DFT results

crystal  space group  functional  Sommerfeld constant γ [mJ/(mol K²)]
beta-LiPb  -  PBEsol with the coupling to phonons  2.89
CaYH4  P4/mmm  PBEsol with the coupling to phonons  4.31